First-principles data

Task: estimate the PBE+U result for SrPr2Ni2O7 (space group No. 63).
Answer: cell volume per atom 12.6 Å³ per atom